DFT results

According to ωB97M(2)//PBE0-D3(BJ), the gas-phase reaction WO(OiPr)4 → WO(OH)(OiPr)3 + propene (remark: not checked against measurements) has a heat of reaction at 298 K (ΔH, negative if exothermic) of 78.2 kJ mol⁻¹.
According to PBE0-D3(BJ), the gas-phase reaction TaEtCl4 → TaHCl4 + C2H4 (remark: not checked against measurements) has a heat of reaction at 298 K (ΔH, negative if exothermic) of 135.5 kJ mol⁻¹ and a ΔrS(298 K, 1 bar) of 152 J/(mol K).
According to ωB97M-V//PBE0-D3(BJ), the gas-phase reaction TiEt4 + NH3 → TiEt3(NH2) + C2H6 (remark: not checked against measurements) has a heat of reaction at 298 K (ΔH, negative if exothermic) of -115.0 kJ mol⁻¹, a G(products) − G(reactants) at 298 K and 1 bar of -114 kJ mol⁻¹, a G(products) − G(reactants) at 500 K and 1 bar of -115 kJ mol⁻¹ and a G(products) − G(reactants) at 700 K and 1 bar of -116 kJ mol⁻¹.
According to PBE0-D3(BJ), the gas-phase reaction Al(N(CH3)2)2(iPr-amd) → Al(N(CH3)2)2 + iPr-amd (iPr-amd: N,N'-diisopropylacetamidinate) (remark: not checked against measurements) has a ΔH_rxn at 298 K of 483.7 kJ mol⁻¹ and an entropy change of the reaction at 298 K and 1 bar of 211 J/(mol K).
At the ωB97M(2)//PBE0-D3(BJ) level, the gas-phase reaction Rh(Me-amd)(CO)2 + NH3 → Rh(NH2)(CO)2 + HMe-amd (Me-amd: N,N'-dimethylacetamidinato) (remark: not checked against measurements) shows a heat of reaction at 298 K (ΔH, negative if exothermic) of 142.7 kJ mol⁻¹.
At the PW6B95-D3(BJ)//ωB97X-D3(BJ) level, the gas-phase ligand exchange WH2Cp2 + Al(CH3)2Cl → WHCp2Cl + AlH(CH3)2 (remark: not checked against measurements) shows a heat of reaction ΔH at 298 K of 102.9 kJ mol⁻¹.
At the PBE0-D3(BJ)//ωB97X-D3(BJ) level, WO₂Cl₂ + HCOOH → WO₂(HCOO)Cl + HCl (gas-phase protonolysis) (remark: the same calculation in ωB97M-V missed its lab check on transition metals' reaction enthalpies) shows a heat of reaction ΔH at 298 K of 22.4 kJ mol⁻¹.
According to ωB97M-V//PBE0-D3(BJ), the gas-phase reaction TaCl4(NHEt) → TaHCl4 + HN=CHMe (remark: not checked against measurements) has a heat of reaction at 298 K (ΔH, negative if exothermic) of 199.7 kJ mol⁻¹, a G(products) − G(reactants) at 298 K and 1 bar of 149 kJ mol⁻¹, a G(products) − G(reactants) at 500 K and 1 bar of 114 kJ mol⁻¹ and a G(products) − G(reactants) at 700 K and 1 bar of 78 kJ mol⁻¹.
At the ωB97M(2)//PBE0-D3(BJ) level, the gas-phase reaction Ge(OtBu)4 + H2O → Ge(OH)(OtBu)3 + tBuOH (remark: not checked against measurements) shows a heat of reaction at 298 K (ΔH, negative if exothermic) of 9.3 kJ mol⁻¹.
According to ωB97M(2)//PBE0-D3(BJ), the gas-phase reaction Sn(OEt)2 → SnH(OEt) + MeCHO (remark: not checked against measurements) has a heat of reaction at 298 K (ΔH, negative if exothermic) of 154.6 kJ mol⁻¹.
According to ωB97M(2)//PBE0-D3(BJ), the gas-phase reaction Ti(NMe2)3(OtBu) → Ti(NMe2)3(OH) + Me2C=CH2 (remark: not checked against measurements) has a heat of reaction at 298 K (ΔH, negative if exothermic) of 80.7 kJ mol⁻¹.
At the CCSD(T)//ωB97X-D3(BJ) level, the gas-phase abstraction NiCl2 + SiH3 → NiCl + SiH3Cl (remark: the same calculation in ωB97M-V missed its lab check on transition metals' reaction enthalpies) shows a heat of reaction ΔH at 298 K of -90.7 kJ mol⁻¹.
According to PW6B95-D3(BJ)//ωB97X-D3(BJ), the gas-phase insertion SiH3N(CH3)2 + SiCl2 → CH3N(CH3)SiH2SiHCl2 has a heat of reaction ΔH at 298 K of -139.0 kJ mol⁻¹.
According to r2SCAN-D4//PBE0-D3(BJ), the gas-phase reaction Ge(OEt)4 + H2O → Ge(OH)(OEt)3 + EtOH (remark: not checked against measurements) has a heat of reaction at 298 K (ΔH, negative if exothermic) of 4.4 kJ mol⁻¹.
According to PBE0-D3(BJ)//ωB97X-D3(BJ), the gas-phase reaction Al(CH3CH(CH3)O)(CH3)2 + Si(OOH)(OSiH3)3 → Al(OOSi(OSiH3)3)(CH3CH(CH3)O)(CH3) + CH4 (second reactant: a molecular model of a hydroperoxide; surface modeled: silica) (remark: not checked against measurements; the new group bends back onto the metal, which a surface may not allow) has a heat of reaction ΔH at 298 K of -185.9 kJ mol⁻¹.
According to PBE0-D3(BJ), the gas-phase reaction MoO2Cl2 + SiH4 → MoO2HCl + SiH3Cl (remark: not checked against measurements) has a heat of reaction at 298 K (ΔH, negative if exothermic) of 48.8 kJ mol⁻¹ and a ΔrS(298 K, 1 bar) of 23 J/(mol K).